First-principles data

Formula, Symmetry, System, Theory, Density of states within about 0.4 eV of the Fermi energy [states/eV per atom]
TaCoTe2, P21/c, -, GAM, 0.756
Pd8SbP2, C2/m, under biaxial strain of +1.5% in the (100) plane, BEEF-vdW, 0.414